{"formula": "Cd3SnS4", "sg": "P4/mmm, no. 123", "xc": "PET-OMAD-S (machine-learned potential)", "Hill shear modulus [GPa]": 31.38, "Hill-averaged Young's modulus [GPa]": 82.17, "elastic stiffness constant C11 [GPa]": 108.4, "elastic stiffness constant C12 [GPa]": 60.19, "elastic stiffness constant C13 [GPa]": 43.44, "elastic stiffness constant C33 [GPa]": 135.7}
{"formula": "NaBaScWO6", "sg": "F-43m, no. 216", "xc": "MACE-MPA-0 (machine-learned potential)", "Hill shear modulus [GPa]": 76.04, "Hill-averaged Young's modulus [GPa]": 193.1, "elastic stiffness constant C11 [GPa]": 252.6, "elastic stiffness constant C12 [GPa]": 83.09, "elastic stiffness constant C44 [GPa]": 70.72, "Poisson's ratio from the Hill-averaged bulk and shear moduli": 0.270}